When Ga-Sb bond breaking by H₃PO₄(aq) in GaSb modeled as a Ga(OH)₂(H₂O)-SbH₂ cluster (3 additional explicit waters, etchant concentration 1 mol/L, via initial coordination of the entering group to the metal) is calculated with LC-ωPBE-D3(BJ)/SMD//B3LYP-D4 (remark: this method missed its lab check; in ωB97M-V/SMD it lies below a neighboring minimum, so is no barrier from that side; the vibrations don't confirm a saddle; includes the metal's uptake of water; the metal may hold too few waters), the Gibbs energy of the third transition state relative to the separated reactants (Ga-Sb breaks, 25 °C) is 9.1 kJ/mol.